DFT results

With HSE, we obtain for an unsaturated bond on Ge coordinated by three O atoms close to where nitrided GeO₂ meets the Ge(001) surface (5.1 Å into the amorphous GeO2 from interface 1, total charge +1, reaction: Ge-H + H on an anion → bare Ge + H2) (remark: one path at one site in one model; not checked against measurements) an initial-state energy relative to the isolated neutral dangling bond, gas-phase H₂ and a hole at the Ge valence-band maximum of -1.06 eV.